DFT results

MgIrAs2Se6 (space group P-31m) was studied in r2SCAN+rVV10, where its net spin moment equals 0.00 μB per atom.
Within r²SCAN, SrHfPtAu2 (space group Pnma) is found to have a net spin moment of 0.00 μB per atom.
Within r²SCAN, Pd2HfO5 (space group P-1) is found to have a net spin moment of 0.00 μB per atom.
Within r²SCAN, Co2Ni3In (space group P3m1) (remark: the magnetic order is undecided) is found to have a net spin moment of 0.00 μB per atom.